Simulation summary

According to transition-state theory on optB88-vdW//r2SCAN+rVV10 (no better than guessing on published processes), the initial uptake of bis(ethylcyclopentadienyl)ruthenium with no inhibitor on disordered RuO2 layer on Ru(0001), with 3.8 OH per nm² (a model of ruthenium's native oxide) versus methylated amorphous SiO2 (a model of SiOCH), with 2.8 Si-CH3 and 1.4 OH per nm² (gas-phase precursor at a pressure of 10 Pa) (remark: r2SCAN+rVV10 missed its lab check on sticking probabilities; first steps on ideal surfaces, not a film's selectivity; one patch of a glass that a learned potential made; the slab may have a lower form; this approach missed its lab check on selectivity; uptake on SiOCH may be too high; uptake on oxidised Ru is rough) has a log10 of the uptake rate on oxidised Ru over that on SiOCH (250 °C) of 13.7.